Calculated properties

Crystal	Space group	System	Method	Remark	Result
C2GeW	P3m1	-	PET-OMat-S (machine-learned potential)	-	VRH shear modulus G 68.05 GPa; Young's modulus E in the Hill approximation 181.9 GPa; elastic stiffness constant C11 284.9 GPa; elastic stiffness constant C12 135.1 GPa; elastic stiffness constant C13 112.2 GPa; elastic stiffness constant C33 393.0 GPa
GeSb2Se2Te2	-	ultrathin sheet	LDA	doubtful	ionization energy 5.9 eV